When K1 Rb2 Se4 Ta1 (#121) is calculated with DFT (r2SCAN), the density is 4.19 g/cm³ and the cohesive energy is 3.87 eV/atom.